First-principles data

normal Si-O bond near the interface of a-SiO<sub>2</sub> on beta-Ga<sub>2</sub>O<sub>3</sub>(-201), 1.7 Å into the amorphous SiO2 from interface 1, total charge 0, reaction: Si-O + H2O → Si-OH + H-O | HISS + transition-state theory with a kT/h prefactor (remark: one path at one site in one model; the bonds that change differ from those named; not checked against measurements) | log10 of the ZPE-corrected reverse rate constant in s⁻¹ at 125 °C: -2.3 | log10 of the ZPE-corrected reverse rate constant in s⁻¹ at 400 °C: 4.1
near-interface V_O, SiO<sub>2</sub> on Si-strained Si<sub>0.75</sub>Ge<sub>0.25</sub>(001), 5.7 Å into the amorphous SiO2 from interface 1, total charge 0, reaction: Si-Si + NH3 → Si-NH2 + H-Si | HSE06 + transition-state theory with a kT/h prefactor (remark: one path at one site in one model; an end point may not be fully relaxed; may include a change elsewhere in the stack; not checked against measurements) | log10 of the ZPE-corrected reverse rate constant in s⁻¹ at 125 °C: -16.0 | log10 of the ZPE-corrected reverse rate constant in s⁻¹ at 400 °C: -3.9